Simulation summary

At the BEEF-vdW level, a Ta_Zr center (16-fold site) in ZrCuAl2 (C2/m) (1 in 9) shows a density of states within about 0.4 eV of the Fermi energy of 0.307 states/eV per atom. At the WC level, the (100) surface of RbK2PtO4 (I-4m2) (15.8 Å film) (remark: doubtful: it includes the strain energy of another functional's geometry) shows a specific surface energy of 0.56 J m⁻². At the BEEF-vdW level, Sc2InS4 (I41/amd) shows a density of states within about 0.4 eV of the Fermi energy of 0.416 states/eV per atom. According to r2SCAN meta-GGA, Cu5O8 (F-43m) (remark: doubtful) has a net magnetic moment μ of 0.38 μ_B/atom. According to GGA-PBEsol, Cs2SnCl6 (P-3m1) has a softest optical mode frequency at q = 0 (negative if unstable) of 39.66 cm^-1. According to r2SCAN meta-GGA, Rb2CuCl2Br2 (001) (Cmce) (10.7 Å film) has a valence band maximum below the vacuum level of 6.34 eV. According to HSE06+BSE, LaScO2S (Cmcm) (remark: doubtful) has a ground-state direct-exciton binding energy of 0.409 eV, a lowest bright exciton energy of 3.224 eV and a refractive index at 589 nm including excitonic effects of 2.536. According to PBEsol+D3(BJ), a F_O center (next to 3 Cd and 1 Cu) in CuCdZn2O4 (P3m1) (25% F) has a density of states within about 0.4 eV of the Fermi energy of 0.238 states/eV per atom, a net spin magnetisation per cell of 0.000 μ_B and a largest local spin magnetic moment μ_spin of 0.000 μ_B. According to r2SCAN meta-GGA, a V_Fe^{0} center (site 3 of 3) in HfTaFe4 (P-3m1) (36-atom cell, from the pure elements) has a ΔE_f of 2.83 eV. According to MACE-MPA-0 (machine-learned potential), a V_Ag^{0} center (next to 9 Ag and 3 Se) in Ag5Se (P-62m) (36-atom cell, Ag-rich) has a ΔE_f of 0.10 eV. At the r2SCAN meta-GGA level, Hf substituting for Hg in stannite Cu2HgSiTe4 (I-42m) (1 in 5) shows a cell length a of 6.179 Å, a lattice constant c of 11.81 Å, a mean dopant–neighbour distance over the 4 closest atoms of 2.775 Å and a per-atom volume change ΔV/V_0 of 0.681 %. At the HSEsol level, an Al_Ag^{0} center (next to 8 Ag and 4 Al) in AgAl (C2/m) (24-atom cell) shows a density of states within about 0.4 eV of the Fermi energy of 0.233 states/eV per atom.